Calculated properties

compound, case, functional, remark, result
SiHI2 adsorbed on Si-terminated Mo3Si(110) precovered with 14.8 N per nm², 1.35 nm² cell, rev-vdW-DF2, the surface itself rearranges; the layer rearranges into a lower form than its reference; the layer has a lower arrangement that the search missed; may include a further rebuilding of the surface, nearest-neighbor distance from adsorbate Si to surface Si 2.37 Å; longest I-Si bond length in the adsorbate 2.48 Å; Si–H bond length in the adsorbate 1.50 Å
SiH2I adsorbed on Si-terminated tetragonal WSi2(112) precovered with 4.0 N(CH3)2 per nm², 1.24 nm² cell, rev-vdW-DF2, -, nearest-neighbor distance from adsorbate Si to surface Si 2.36 Å; longest Si-H bond length in the adsorbate 1.50 Å; Si–I bond length in the adsorbate 2.53 Å